{"formula": "monoclinic LiTaO3 (lithium tantalate)", "sg": "C2/c", "case": "-2% biaxial strain in the (100) plane", "xc": "PBE0@PBE", "calculated Eg (direct) [eV]": 6.743, "lab value": "unstrained LiTaO3 (R3c): smallest direct gap = 4.9 eV (298 K)"}